Calculated properties

SCAN run on orthorhombic Hf₂Zr₂H₇O [Cmm2, No. 35], (1+1) SL (remark: doubtful) finished: near-Fermi-level density of states (DOS, window half-width ≈ 0.4 eV) = 0.283 states/eV per atom
DFT (PBEsol) run on tetragonal Mg₃AsP [P4̄2m, No. 111], (2+2) SL finished: electron band mass = 0.30 mₑ